Simulation summary

| formula | symmetry | system | method | remark | result |
|---|---|---|---|---|---|
| magnesium lanthanum titanium oxide MgLa<sub>2</sub>TiO<sub>6</sub> | C2/m, #12 | neutral magnesium on the lanthanum site (MgLa), supercell size: 30 atoms | r2SCAN+D3(BJ)-ATM | - | total magnetization of the cell 1 μ_B; maximum local spin moment 0.446 μ_B |
| Mo3VSe3Te5 | P3m1 | Cr substituting for Mo (site 2 of 3), 1 in 9 | HSE06 | doubtful | total magnetization of the cell 3.3 μ_B; maximum local spin moment 2.941 μ_B |
| lithium niobite (LiNbO<sub>2</sub>) | - | manganese on the lithium site (MnLi), with 5.56% manganese | r2SCAN | - | total magnetization of the cell 4.035 μ_B; maximum local spin moment 4.238 μ_B |
| yttrium scandium gallium nitride YScGa<sub>2</sub>N<sub>4</sub> | P2/m, #10 | neutral nitrogen monovacancy (VN) (next to 3 Ga, 1 Sc and 2 Y), supercell size: 32 atoms | MS-B86bl | - | total magnetization of the cell 0.999 μ_B; maximum local spin moment 0.165 μ_B |
| RaSr2S3 | P-3m1 | neutral Ra vacancy, 24-atom cell | r2SCAN | doubtful: the moment doesn't fit the electron count, so bands are partly filled on this k-mesh | total magnetization of the cell 1.681 μ_B; maximum local spin moment 0.194 μ_B |
| ordered Ga<sub>0.75</sub>Al<sub>0.25</sub>Sb | C222<sub>1</sub>, #20 | neutral gallium on the antimony site (GaSb) (next to 2 Al and 2 Ga), supercell size: 32 atoms | PBEsol | doubtful: the moment doesn't fit the electron count, so bands are partly filled on this k-mesh | total magnetization of the cell 0.550 μ_B; maximum local spin moment 0.049 μ_B |
| orthorhombic copper germanate | - | arsenic on the germanium site (AsGe), sublattice concentration 1/8 | MVS | not the ground state; doubtful: the moment doesn't fit the electron count, so bands are partly filled on this k-mesh | total magnetization of the cell 4.001 μ_B; maximum local spin moment 0.597 μ_B |
| scandium niobate (ScNbO<sub>4</sub>) | Pnc2, #30 | molybdenum on the niobium site (MoNb), sublattice concentration 1/4 | mBEEF | - | total magnetization of the cell 1 μ_B; maximum local spin moment 0.828 μ_B |
| Zn3Mo2O9 | P21/m | Re substituting for Zn (site 3 of 3), 1 in 6 | LDA | - | total magnetization of the cell 1 μ_B; maximum local spin moment 0.716 μ_B |
| ferroelectric orthorhombic hafnium oxide | - | hydrogen on the oxygen site (HO) (4-fold site), with 6.25% hydrogen | r2SCAN | - | total magnetization of the cell 1 μ_B; maximum local spin moment 0.090 μ_B |
| wolframite-type indium tantalate | - | platinum on the tantalum site (PtTa), with 25% platinum | r2SCAN | - | total magnetization of the cell 1 μ_B; maximum local spin moment 0.326 μ_B |
| scheelite-type calcium molybdate | - | phosphorus on the oxygen site (PO), sublattice concentration 1/16 | PBEsol+SOC | - | total magnetization of the cell 1 μ_B; maximum local spin moment 0.294 μ_B; maximum absolute local orbital moment 0.003 μ_B |
| Sc2MnS4 | Fd-3m | neutral Sc vacancy, 28-atom cell | PBEsol | not the ground state | total magnetization of the cell 17 μ_B; maximum local spin moment 3.885 μ_B |
| palladium tetrafluoride (PdF<sub>4</sub>) | Fdd2, #43 | oxygen on the fluorine site (OF) (1-fold site), with 3.12% oxygen | r2SCAN | - | total magnetization of the cell 1 μ_B; maximum local spin moment 0.846 μ_B |
| magnesium aluminate spinel | Fd-3m, #227 | copper on the aluminum site (CuAl), sublattice concentration 1/16 | LDA+U | - | total magnetization of the cell 2 μ_B; maximum local spin moment 0.894 μ_B |
| ordered In<sub>0.25</sub>Ga<sub>0.75</sub>Te<sub>0.25</sub>Se<sub>0.75</sub> | P1, #1 | arsenic on the selenium site (AsSe) (site 6 of 6), sublattice concentration 1/12 | r2SCAN+D3(BJ) | doubtful: the moment doesn't fit the electron count, so bands are partly filled on this k-mesh | total magnetization of the cell 0.556 μ_B; maximum local spin moment 0.054 μ_B |
| sulvanite-type copper vanadium telluride | - | zinc on the copper site (Zn<sub>Cu</sub>), sublattice concentration 1/12 | PBEsol | - | total magnetization of the cell 1 μ_B; maximum local spin moment 0.616 μ_B |
| rubidium lanthanum tungstate (RbLaW<sub>2</sub>O<sub>8</sub>) | C2/m, #12 | chlorine on the oxygen site (ClO) (site 4 of 5), sublattice concentration 1/16 | PBEsol | - | total magnetization of the cell 1 μ_B |
| ordered Mg<sub>0.5</sub>Zn<sub>0.5</sub>S | P-4m2, #115 | arsenic on the sulfur site (AsS), sublattice concentration 1/16 | PBEsol | - | total magnetization of the cell 1 μ_B; maximum local spin moment 0.339 μ_B |
| thallium niobium sulfide Tl<sub>3</sub>NbS<sub>4</sub> | I-43m, #217 | mercury on the thallium site (HgTl), with 8.33% mercury | LDA | doubtful | total magnetization of the cell 0.000 μ_B; maximum local spin moment 0.000 μ_B |
| copper manganese gallium selenide CuMn<sub>4</sub>GaSe<sub>8</sub> | I-4m2, #119 | neutral manganese monovacancy (VMn), supercell size: 28 atoms | HISS | - | total magnetization of the cell 25 μ_B; maximum local spin moment 4.301 μ_B |
| ordered TiFeRhGa<sub>0.5</sub>Al<sub>0.5</sub> | P-4m2, #115 | neutral titanium on the iron site (TiFe), supercell size: 32 atoms | LDA | doubtful: the moment doesn't fit the electron count, so bands are partly filled on this k-mesh | total magnetization of the cell 2.222 μ_B; maximum local spin moment 0.818 μ_B |
| Cs2SnCl6 | P-3m1 | neutral Cs interstitial, 27-atom cell | r2SCAN+D3(BJ) | - | total magnetization of the cell 1 μ_B; maximum local spin moment 0.290 μ_B |
| Co<sub>5</sub>B<sub>2</sub>P | Fmmm, #69 | - | r2SCAN+rVV10 | - | total magnetization of the cell 23.34 μ_B; maximum local spin moment 1.332 μ_B |